First-principles data

We ran r2SCAN+rVV10 on Ba2BeZrS5 [Cmc21] and found that its closest Be–S contact distance is 2.04 Å, its closest Zr–S contact distance is 2.49 Å and its closest Ba–S contact distance is 3.01 Å. When Ba3Pd2Sb4 [C2/m, #12] is calculated with r2SCAN+rVV10, the number of 5p electrons per antimony atom in filled states is 4.0 and the band center ε_5p − E_F of occupied Sb states is -2.58 eV. We ran r²SCAN on As4MgMn3Ru3 [P-6m2, #187] and found that its mean Bader charge on magnesium atoms is 1.66 e, its mean Bader charge on manganese atoms is 0.78 e, its mean Bader charge on ruthenium atoms is -0.37 e and its mean Bader charge on arsenic atoms is -0.73 e. When GaIrMn [P-62m, #189] is calculated with r²SCAN, the ΔE_f is -0.51 eV per atom. When Rb2PBr5 [I4mm] is calculated with r2SCAN+rVV10, the effective mass of electrons is 0.61 m_0. We ran r2SCAN+rVV10 on Ba6Cl2SSe3 [C2/m, #12] and found that its unscreened Drude ħω_p is 3.30 eV, its energy of the lowest-lying plasmon is 1.63 eV, its width of the transparent region above the plasmon frequency is 1.97 eV, its solar absorptance of an opaque sample is 61 %, its light transmittance τ_v of a 10 nm layer is 97 % and its hyperbolic spectral bandwidth Δ(ħω) is 0.00 eV. We ran r2SCAN+rVV10 on Na3CrV2Te6 [C2/m] and found that its ΔE_f is -0.76 eV per atom. When Cu4MgMn [F-43m, #216] is calculated with r²SCAN, the Mg magnetic moment is -0.06 μ_B, the Mn magnetic moment is 4.20 μ_B and the Cu magnetic moment is 0.03 μ_B. When Ca2Mg6Zn [C2/m, #12] is calculated with r²SCAN, the number of 3d electrons per zinc atom in filled states is 10 and the band center ε_3d − E_F of occupied Zn states is -7.23 eV. We ran r²SCAN on Ti2NiGa3 [Pmm2] (remark: metallic, and in good metals electrons carry most of the heat) and found that its K/μ is 1.79, its longitudinal elastic wave velocity (v_l) is 5.88 km s⁻¹, its shear-wave speed c_s is 3.33 km s⁻¹, its average acoustic velocity is 3.70 km s⁻¹, its Debye temperature is 451 K and its minimum lattice contribution to the thermal conductivity is 1.2 W/m·K. When LaFeCoSi2 [I-4m2] is calculated with r²SCAN, the average Bader volume of La is 20.2 Å³, the average Bader volume of Fe is 13.8 Å³, the average Bader volume of Co is 14.1 Å³ and the average Bader volume of Si is 16.9 Å³. When Hf3NRh [Cmcm, #63] is calculated with r²SCAN, the K_0 is 189 GPa. When Zn3Fe2O7 [Cmc21] is calculated with r2SCAN+U, the closest Fe–O contact distance is 1.84 Å and the closest Zn–O contact distance is 1.98 Å. When SrBiFeO4 [P21/m] is calculated with r2SCAN+U, the magnitude of the Bi quadrupole coupling constant is 567 MHz, the highest NQR transition frequency for Bi is 94.5 MHz, the V_zz(Fe) is -6.08 ×10²¹ V/m² and the η_Q(Fe) is 0.24. When BaCa2Au2 [Cmc21] is calculated with r²SCAN, the closest Ca–Au contact distance is 2.99 Å and the closest Ba–Au contact distance is 3.43 Å. We ran r²SCAN on CoFe2Rh6 [Fmmm, #69] and found that its D(E_F) is 1.16 per eV per atom. We ran r²SCAN on Ga5Pd2Sc4 [P2/m, #10] and found that its number of 3d electrons per scandium atom in filled states is 1.8, its band center ε_3d − E_F of occupied Sc states is -2.07 eV, its number of 4d electrons per palladium atom in filled states is 9.2, its band center ε_4d − E_F of occupied Pd states is -3.79 eV, its number of 4s electrons per gallium atom in filled states is 1.2 and its band center ε_4s − E_F of occupied Ga states is -6.35 eV. We ran r²SCAN on F6GaSr [R-3m, #166] and found that its real relative permittivity (n² − k²) at 633 nm is 0.75 and its optical dielectric constant (imaginary part, 633 nm) is 0.22. We ran r2SCAN+rVV10 shifted to the HSE06 gap on BaSn3S6 [P21/m] and found that its n_∞ is 3.01, its electronic dielectric constant is 9.08, its index of refraction at 589 nm is 2.81, its long-wavelength refractive-index anisotropy is 0.293, its birefringence at 589 nm is 0.849 and its photon energy at which the direct absorption coefficient reaches 1 μm⁻¹ is 1.44 eV. When Co6TiW [Cmmm, #65] is calculated with r²SCAN, the average Bader volume of Ti is 8.7 Å³, the average Bader volume of W is 13.3 Å³ and the average Bader volume of Co is 11.5 Å³. We ran r2SCAN+U on NASICON-type MnO24P6Ti4 and found that its mean Bader charge on manganese atoms is 1.63 e, its mean Bader charge on titanium atoms is 2.51 e, its mean Bader charge on phosphorus atoms is 3.91 e and its mean Bader charge on oxygen atoms is -1.47 e. We ran r²SCAN on Rb2KRhF6 [I4/m] and found that its closest Rh–F contact distance is 1.98 Å, its closest K–F contact distance is 2.50 Å and its closest Rb–F contact distance is 2.91 Å. We ran r2SCAN+rVV10 on BiSn4 [R-3m, #166] and found that its ΔE_f is 0.21 eV per atom. We ran r²SCAN on Ga4InIr5 [P4/mmm, #123] and found that its real relative permittivity (n² − k²) at 633 nm is 1.1 and its optical dielectric constant (imaginary part, 633 nm) is 15.